Calculations on adsorbed Sc(CH$_{3}$C(CH$_{2}$)CH$_{3}$)I2 on the aluminum/scandium-terminated (111) surface of Al$_{3}$Sc with rev-vdW-DF2 yield a shortest Sc-Al distance (adsorbate Sc, surface Al) of 2.80 Å, a shortest I-Sc distance (adsorbate I, surface Sc) of 3.01 Å, a d_Sc–C of the adsorbed species of 2.46 Å, a max. C-C bond length (adsorbate) of 1.50 Å and a d_Sc–I of the adsorbed species of 2.84 Å.